Computed values

LDA gives polar o-ZrO₂ with 6.25% of the cations replaced by Ga and 1.56% of the O sites left vacant as compensation ((001) layer under equibiaxial strain of +2%, one Zr₃₀Ga₂O₆₃ special quasi-random cell, domain-wall-free switching through Pbcm with oxygen displaced across the cation layers) (remark: the same calculation in r2SCAN+rVV10 missed its lab check; real films switch at far lower fields) an intrinsic Ec from the steepest slope of the path (forward) of 15.6 MV/cm and an intrinsic coercive field from the maximum slope of the switching path, backward of 13.9 MV/cm.

rev-vdW-DF2 predicts that the band of the C-C stretch of CH bonded to two C and Ru (the lower in wavenumber of 2 such; one mode per cell) at the reacting site after the step O-H* + RuCp2 → O-Ru(C5H5)* + CpH on hydroxylated α-cristobalite SiO₂(101) (single silanols, 4.9 OH/nm²) (cell area 1.6 nm²) (remark: the product may have lower forms) has a bond length averaged over the stretching bonds of 1.441 Å.

HSE06 on r2SCAN geometries predicts that an In atom (bonded to 5 O and 1 H; to 6 O without the defect; 2.26 Å from the defect) at an O vacancy holding one H (charge +1; as H on metal; the missing O was bonded to 2 In, 1 Ga and 1 Zn; nearest metals Ga at 1.9 Å, Zn at 2.1 Å, In at 2.3 Å, In at 2.7 Å and In at 3.2 Å) in a-InGaZnO (In:Ga:Zn = 3:2:1) (remark: such values missed their lab check, which had only other elements; a learned potential made the glass) has a ¹¹⁵In NQCC (C_Q) of 309 MHz.

PBEsol on r2SCAN+rVV10 geometries predicts that a freestanding ZrO₂ membrane with (101) faces and 6 cation layers, derived from the tetragonal P42/nmc polymorph (indexed on a 3.6 × 3.6 × 5.2 Å cell, with 2 H2O taken up on each face, doped with 2 Gd for Zr and 1 O vacancy per 45 Å² cell, dopants in the second cation layer) (remark: not checked against measurements; includes a lasting rearrangement of the host) has a dopant solution energy (bixbyite Gd₂O₃ consumed, monoclinic ZrO₂ formed) of -0.465 eV per Gd.

rev-vdW-DF2//r2SCAN+rVV10 predicts that the etch step (*Si)SiCl3 + Br(g) → *Si• + SiBrCl3(g) (Br• breaking the last Si-Si back bond; once the site has reacted with 2 Cl2) on Si(100)-(2×1), with one Cl on each dimer atom (1.18 nm² cell) (remark: r2SCAN+rVV10 missed its lab check on barriers; a lower path may exist; includes the strain of a crowded layer; semilocal DFT tends to lower or remove radicals' barriers; without the halogen atom's spin-orbit coupling) has a saddle-point energy relative to the separated reactants of 0.10 eV.

r2SCAN+rVV10 + harmonic transition-state theory on rescaled rev-vdW-DF2 geometries and vibrations predicts that hydrogen outdiffusion at the molybdenum (100) surface (weakest-bound H, 15.1/nm² coverage (12 per cell), rest still adsorbed on the surface, transfer from the most stable site 0–2.15 Å deep up to the most stable surface site, no tunneling correction) (remark: not checked against measurements) has a log₁₀[k(200 °C)/s⁻¹] of 11.5, a log₁₀[k(300 °C)/s⁻¹] of 11.8 and a log₁₀[k(400 °C)/s⁻¹] of 12.1.

HSE06 on r2SCAN geometries predicts that an O atom (bonded to 2 In and 1 Ga; 3.72 Å from the defect) at an O vacancy holding two H (charge 0; as two H on metals; the missing O was bonded to 3 In and 1 Zn; nearest metals In at 2.1 Å, In at 2.1 Å, Zn at 2.3 Å, In at 2.5 Å and Zn at 2.9 Å) in a-InGaZnO (In:Ga:Zn = 3:1:1) (remark: such values missed their lab check; a learned potential made the glass) has a NQCC C_Q for ¹⁷O of 6.29 MHz.

r2SCAN+rVV10 gives a C atom (in C2H6N; bonded to 3 H and N; one of 2 alike) of reacted SiMe2(NMe2)2 (split into C4H12NSi (on Ga and O) and C2H6N (on Ga)) on clean β-Ga₂O₃(010) surface (surface concentration Γ = 0.73 nm⁻²) (remark: the surface is metastable, as it has a lower form; other products may be lower) a distance from C to its nearest bonded H neighbour of 1.09 Å, a maximum C–H bond length of 1.10 Å, a C-N bond distance of 1.49 Å and a z − z(top heavy atom of the adsorbate-free surface) of 2.2 Å.

binary-encounter-Bethe (BEB) theory on Hartree-Fock orbitals with an ωB97M-V threshold predicts that gaseous MnCp(CO)2(N2) (name: dicarbonyl(cyclopentadienyl)(dinitrogen)manganese) (remark: not checked against measurements) has an electron-impact TICS at 50 eV of 18.8 Å², an electron-impact TICS at 70 eV of 20.9 Å², an electron-impact TICS at 100 eV of 21.2 Å², an electron-impact TICS at 200 eV of 18.0 Å², an electron-impact TICS at 500 eV of 11.2 Å² and an electron-impact TICS at 1000 eV of 6.97 Å².

HSE06-D3(BJ)//r2SCAN+rVV10 predicts that the etch step (*N)2SiF2 + HF(g) + H2O(g) → (*N)SiF3 + *NH + H2O(g) (HF breaking the Si-N back bond, with H2O as the proton's relay; once the site has reacted with 1 HF; the site also has a dative bond to *NH2) on β-Si3N4(0001) with 6.0 NH2 and 6.0 NH per nm² (1.50 nm² cell) (remark: not checked against measurements; a better way to the gas may need less) has a desorption energy (E_des) of the gas-phase product of 0.40 eV.

r2SCAN on r2SCAN+rVV10 geometries gives intact adsorbed MoOCl4 on 0.25 ML O(fcc)/Ir(111)-(2×2) (surface concentration Γ = 0.98 nm⁻²) (remark: at best metastable, as a reacted form is lower) a Φ (with adsorbate) of 6.20 eV.

DD-PBE0 on HSE06 geometries gives Al on Si's site next to B on Si's site in 3C-SiC (F-43m) (3C polytype, charge -1, spin 1/2, about Cs symmetry, nucleus: C with 1 B at 1.86 Å and 3 Si at 1.88 to 1.89 Å, 2.74 Å from the atom with the most spin) a carbon-13 contact hyperfine coupling of 51.6 MHz, a ¹³C anisotropic hyperfine parameter b (A∥ = a + 2b) of 14.8 MHz and a net spin within the atom's Voronoi cell of 0.147 electrons.

r²SCAN predicts that the Hᵢ–La_Hf complex in zircon-type hafnium orthosilicate (charge 0, C1 symmetry, atom: the defect's H, with 1 O as neighbours) has a highest local vibrational mode (LVM) frequency with only this atom allowed to move of 3131 cm^-1, a middle principal Einstein frequency of the atom with the rest of the lattice held fixed of 1211 cm^-1 and an Einstein wavenumber along the softest principal axis (all other atoms fixed) of 727 cm^-1.

optB88-vdW on rev-vdW-DF2 geometries predicts that an ordered monolayer of the amine C10H6F17N (R-NH2 → RNH2*, R = 1H,1H,2H,2H-perfluorodecyl) on hexagonal La₂O₃, clean (0001) surface (3.74 molecules/nm², 2 per cell) (remark: this kind of calculation missed its lab check; such changes were mostly too negative) has a coating-induced work function change Δφ from the vacuum level shift under flat-band conditions of -0.36 eV.

harmonic transition-state theory on RPBE//rev-vdW-DF2 gives SiH₄(ads) → SiH₃(ads) + H(ads) on Si-terminated CoSi₂(111) at an EtCp precoverage of 3.4 nm⁻² (surface cell area 1.49 nm²) (remark: the layer has a lower arrangement that the search missed; the barrier may be too high, as the path starts above the reactants' lowest state; DFT didn't follow the whole path) a common logarithm of the reaction probability per surface collision from the gas phase at 300 °C, layer blocking not included of -12.8.

r2SCAN+rVV10 predicts that the ligand transfer Cl* + Zn(C2H5)2 → C2H5* + ZnCl(C2H5), which hands C2H5 to a top La atom (originally bonded to 8 Cl) on LaCl₃(101̄0) facet (1.96 nm² surface cell) has a ZPVE correction to the activation barrier from the adsorbed state of -0.06 eV, a ZPE(TS) − ZPE(separated reactants) of -0.02 eV, a ZPVE correction to the adsorption energy before reaction of 0.04 eV and a zero-point vibrational energy correction to the overall reaction energy, separated reactants to separated products of -0.02 eV.